Simulation summary

* Pt2CoNiGa2 (space group P-1, #2): PBEsol+DMFT maximum PM-phase persistent d-shell moment 1.046 μ_B, max. d-shell μ_inst 1.638 μ_B, quasiparticle mass enhancement 2.604